{"compound": "SiTe", "space_group": "Cmc2₁", "method": "TASK", "hole effective mass (harmonic mean over directions) [m_0]": 0.677}
{"compound": "Zn₄HgSeTe₄", "space_group": "P1", "system": "+2.4% (001) biaxial strain, out-of-plane dimension fixed", "method": "vdW-DF-cx", "hole effective mass (harmonic mean over directions) [m_0]": 0.137}